Calculated properties

GGA-PBEsol run on Nb2HfP (Cmcm), (0 1 0) slab, 9.8 Å thick finished: work function Φ = 3.83 eV
GGA-PBEsol run on Pd2IrLa3Mg3 (P-62m), (10-10) slab, 13.0 Å thick finished: work function Φ = 2.87 eV
rVV10 run on SnTi2NbS8 (C2), free-standing 2D crystal, 1-layer-thick film finished: work function Φ = 5.83 eV
GGA-PBEsol run on AuPt5V4 (P4/mmm), (1 1 0) slab, 3.8 Å thick finished: work function Φ = 4.95 eV
HSE12s run on La5Ir2Zn5 (C2/m), (100) surface, 5.7 Å film finished: work function Φ = 2.62 eV
LDA run on CuTiGe (I4/mmm), (100) surface, 10.8 Å film finished: work function Φ = 4.51 eV
r²SCAN run on AuRu4Sc5 (P4/mmm), (1 0 1) slab, 9.4 Å thick finished: work function Φ = 3.38 eV
vdW-DF-cx run on CoTi, thin film exposing the (001) face, thickness: approx. 8 Å finished: work function Φ = 3.91 eV
vdW-DF3-opt2 run on Rh3Ta, thin film exposing the (111) face, thickness: approx. 11 Å finished: work function Φ = 5.25 eV
MS1 run on MoAs2 (Cmc21), (1 1 0) slab, 9.3 Å thick finished: work function Φ = 4.82 eV
GGA-PBEsol run on Ca6PdBi2 (P-62m), (10-10) surface, 7.2 Å film finished: work function Φ = 2.99 eV
vdW-DF3-opt2 run on AlAu6Pd2 (C2/m), (1 0 0) slab, 21.1 Å thick finished: work function Φ = 5.26 eV
optB88-vdW run on Mg2ZrIr3 (Cmmm), (010) surface, 13.4 Å film finished: work function Φ = 4.77 eV
LDA run on PdNi3 (R-3m), (11-20) surface, 3.9 Å film finished: work function Φ = 4.59 eV
HSE06 run on MgRhZn (I4/mmm), (001) surface, 6.8 Å film finished: work function Φ = 3.91 eV
r²SCAN run on ZnCuAuRh (F-43m), (1 1 0) slab, 4.3 Å thick finished: work function Φ = 4.84 eV
r²SCAN run on Al5CuNi2 (R3m), (11-20) slab, 6.9 Å thick finished: work function Φ = 4.32 eV
HSE06 run on CoNbGe (Pnma), (1 0 0) slab, 9.4 Å thick finished: work function Φ = 4.72 eV
GGA-PBEsol run on GaZnZr4C2 (P-6m2), (11-20) slab, 4.9 Å thick finished: work function Φ = 3.35 eV
r²SCAN+SOC run on MoW (Amm2), (0 1 0) slab, 6.7 Å thick finished: work function Φ = 4.81 eV
r²SCAN+rVV10 run on ZnZr3N (Cmcm), (1 1 0) slab, 12.7 Å thick finished: work function Φ = 3.35 eV
GGA-PBEsol run on MnP-type PdGe (Pnma), (110) surface, 7.6 Å film finished: work function Φ = 4.49 eV
HSE12 run on Ru2Ti3 (P4/mmm), (1 1 0) slab, 4.3 Å thick finished: work function Φ = 4.17 eV
LDA run on Al2Ir3Mo (P4/mmm), (1 1 0) slab, 6.1 Å thick finished: work function Φ = 5.14 eV
HSE06 run on Au3Pt (R-3m), (11-20) slab, 4.3 Å thick finished: work function Φ = 4.88 eV
r²SCAN run on Sc4Zr (I4/m), (110) surface, 15.2 Å film finished: work function Φ = 2.95 eV
vdW-DF3-opt1 run on Ru2Mo, thin film exposing the (0001) face, approx. thickness 13 Å, Ni instead of the outermost Ru finished: work function Φ = 4.53 eV
r²SCAN+D3(BJ) run on RhFeSe2 (P-4m2), free-standing 2D crystal, 3L finished: work function Φ = 4.15 eV
r²SCAN run on Al2IrLa (Cmcm), (1 1 0) slab, 7.8 Å thick finished: work function Φ = 4.24 eV
rVV10 run on TcAg2I6 (R-3), free-standing 2D crystal, 1-layer-thick film finished: work function Φ = 5.52 eV
HISS+SOC run on WGeAs (C2/m), (1 0 0) slab, 12.0 Å thick finished: work function Φ = 4.94 eV
HSE06 run on Au2Ag6Sb, (010) film, about 13 Å thick (on the ordered crystal's own axes), with Mg for the outermost Ag finished: work function Φ = 3.36 eV